First-principles data

At the r2SCAN level, TaTiSi4 [P2/c] ((100) in-plane biaxial strain of -0.75%) shows a lattice constant a of 4.785 Å, a lattice constant b of 8.230 Å, a lattice constant c of 4.880 Å, a density of 6.732 g/cm³, a mean distance to the nearest neighbour of 2.525 Å and a shortest distance from Ta to its first shell of neighbours of 2.573 Å.